When germanium-tellurium-selenium glass (37 at.% Ge, 26 at.% Te and 37 at.% Se) is calculated with r2SCAN with HSE06's shift (remark: a learned potential made the glass), the refractive index at 1550 nm is 3.353.

When SiC$_{0.933}$N$_{1.4}$ glass (ρ = 3.227 g/cm³) is calculated with r2SCAN with HSE06's shift (remark: a learned potential made the glass; this method failed a lab check: refractive index), the refractive index at 633 nm is 2.408.

We ran r²SCAN on La-Hf-Ta-O glass (cation ratio La:Hf:Ta = 40:38:22) (remark: a learned potential made the glass) and found that its zero-frequency dielectric constant is 23.0.

When amorphous Zn66W20Ga14 oxide is calculated with r2SCAN+rVV10 (remark: a learned potential made the glass), the ρ is 5.902 g/cm3, the Young's modulus (Y) is 72.8 GPa, the average cation coordination is 4.48, the mean bond length ⟨d⟩ is 1.940 Å and the energy of formation from the elements is -1.86 eV per atom.

We ran r2SCAN with HSE06's shift on amorphous Si94Al6 oxynitride with 28% N (remark: a learned potential made the glass) and found that its computed Tauc optical gap is 5.88 eV and its refractive index at 633 nm is 1.622.

When SiB$_{2.455}$C$_{0.273}$N$_{0.818}$ glass (ρ = 2.317 g/cm³) is calculated with r2SCAN with HSE06's shift (remark: a learned potential made the glass; this method failed a lab check: refractive index), the refractive index at 633 nm is 2.854.

We ran r2SCAN with HSE06's shift on amorphous Sb52Se48 (remark: a learned potential made the glass) and found that its refractive index at 1550 nm is 4.158.

When amorphous Si54B46 oxynitride with 50% N is calculated with r2SCAN with HSE06's shift (remark: a learned potential made the glass), the computed Tauc optical gap is 5.20 eV and the refractive index at 633 nm is 1.715.

We ran r2SCAN with HSE06's shift on La-Hf-Pb-Te-O glass (cation ratio La:Hf:Pb:Te = 59:31:5:5) (remark: a learned potential made the glass) and found that its computed Tauc optical gap is 4.09 eV and its refractive index at 633 nm is 2.087.

We ran r2SCAN with HSE06's shift on Ta-Ti-Bi-La-O glass (cation ratio Ta:Ti:Bi:La = 35:26:22:17) (remark: a learned potential made the glass) and found that its computed Tauc optical gap is 3.99 eV and its refractive index at 633 nm is 2.264.

When amorphous Si90Mg10 oxynitride with 35% N is calculated with r²SCAN (remark: a learned potential made the glass), the zero-frequency dielectric constant is 5.73.

We ran r²SCAN on nickel-titanium-boron glass (50 at.% Ni, 17 at.% Ti and 33 at.% B) (remark: a learned potential made the glass) and found that its ρ is 6.911 g/cm3, its average number of nearest neighbors per atom is 11.5, its mean bond length ⟨d⟩ is 2.394 Å and its energy of formation from the elements is -0.339 eV per atom.

We ran r2SCAN with HSE06's shift on germanium-sulfur glass (18 at.% Ge and 82 at.% S) (remark: a learned potential made the glass; this method failed a lab check: Tauc gap, between like materials) and found that its computed Tauc optical gap is 2.39 eV.

We ran r2SCAN with HSE06's shift on Si$_{28.2}$Al$_{9.8}$Ca$_{2.9}$O$_{29.6}$N$_{29.6}$ glass (remark: a learned potential made the glass) and found that its computed Tauc optical gap is 5.23 eV and its refractive index at 633 nm is 1.816.

When Si-Al-B-Mg-O glass (cation ratio Si:Al:B:Mg = 49:17:17:17) is calculated with r2SCAN+rVV10 (remark: a learned potential made the glass), the ρ is 2.499 g/cm3, the Young's modulus (Y) is 75.9 GPa, the average cation coordination is 4.03, the mean bond length ⟨d⟩ is 1.708 Å and the energy of formation from the elements is -2.93 eV per atom.

When amorphous As50Sb20Se30 is calculated with r²SCAN (remark: a learned potential made the glass), the zero-frequency dielectric constant is 20.9.

We ran r²SCAN on Si-B-Al-O glass (cation ratio Si:B:Al = 75:15:10) (remark: a learned potential made the glass) and found that its zero-frequency dielectric constant is 3.83.

When Si-Al-Na-O glass (cation ratio Si:Al:Na = 64:31:5) is calculated with r2SCAN with HSE06's shift (remark: a learned potential made the glass), the computed Tauc optical gap is 6.52 eV and the refractive index at 633 nm is 1.524.

We ran r2SCAN+rVV10 on Ta-Ti-O glass (cation ratio Ta:Ti = 75:25) (remark: a learned potential made the glass) and found that its ρ is 6.880 g/cm3, its Young's modulus (Y) is 97.4 GPa, its average cation coordination is 5.60, its mean bond length ⟨d⟩ is 1.949 Å and its energy of formation from the elements is -3.09 eV per atom.

When cobalt-boron-carbon glass (80 at.% Co, 14 at.% B and 6 at.% C) is calculated with r²SCAN (remark: a learned potential made the glass), the ρ is 8.390 g/cm3, the average number of nearest neighbors per atom is 11.9, the mean bond length ⟨d⟩ is 2.399 Å and the energy of formation from the elements is 0.116 eV per atom.

We ran r2SCAN with HSE06's shift on Si$_{28.9}$Al$_{5.9}$O$_{61.9}$N$_{3.3}$ glass (remark: a learned potential made the glass) and found that its computed Tauc optical gap is 6.90 eV and its refractive index at 633 nm is 1.545.

When antimony-tellurium-selenium-sulfur glass (41 at.% Sb, 31 at.% Te, 23 at.% Se and 5 at.% S) is calculated with r2SCAN+rVV10 (remark: a learned potential made the glass), the ρ is 5.464 g/cm3, the Young's modulus (Y) is 18.2 GPa, the average number of nearest neighbors per atom is 2.61, the mean bond length ⟨d⟩ is 2.767 Å and the energy of formation from the elements is -0.0911 eV per atom.

We ran r²SCAN on amorphous Hf57Al23Mg20 oxide (remark: a learned potential made the glass) and found that its zero-frequency dielectric constant is 15.2.

We ran r2SCAN with HSE06's shift on Si-Al-O glass (cation ratio Si:Al = 53:47) (remark: a learned potential made the glass) and found that its computed Tauc optical gap is 6.27 eV and its refractive index at 633 nm is 1.538.